DFT (r2SCAN) gives Mg3ZnBi2Sb2N8 (P1, No. 1) an energy of mixing from Mg2BiSbN4 and Zn2BiSbN4 in the Pmn21 structure of 1.259 meV/atom.